Computed values

- Lu3Ni5O12 (Ia-3d): r2SCAN+U atomic volume 11 Å³ per atom
- K2Nb3Cl9 (C2/m): DFT-HSE06 theoretical smallest valence-to-conduction band separation at the same k-point 1.56 eV, bandgap calculated with spin–orbit coupling (SOC) 1.52 eV